First-principles data

strontium calcium copper oxide SrCa₃Cu₂O₆ (space group Cm)
functional: r2SCAN
√⟨u_a²⟩ of Cu at 298 K: 0.064 angstrom
rms displacement of Cu along the b axis at 298 K: 0.057 angstrom
root mean square atomic displacement (Cu, ∥ c, 298 K): 0.082 angstrom
√⟨u_a²⟩ of O at 298 K: 0.076 angstrom
rms displacement of O along the b axis at 298 K: 0.078 angstrom
root mean square atomic displacement (O, ∥ c, 298 K): 0.097 angstrom

clinopyroxene SrCoGe₂O₆, evaluated at temperature T = 300 K
functional: r2SCAN+U
50% quantile of the κL-weighted phonon frequency distribution: 57 cm⁻¹
90% quantile of the κL-weighted phonon frequency distribution: 174 cm⁻¹

NiCrTiS4 (space group Imma), at 300 K
functional: r2SCAN
frequency at which the normalised accumulated lattice thermal conductivity for 100 nm crystallites reaches 50%: 70 cm⁻¹
frequency at which the normalised accumulated lattice thermal conductivity for 100 nm crystallites reaches 90%: 186 cm⁻¹

Y₄Te₃S₄ (space group C2/m)
functional: r2SCAN with spin–orbit coupling
intrinsic Seebeck coefficient at 900 K with DOS scattering: -848 μV/K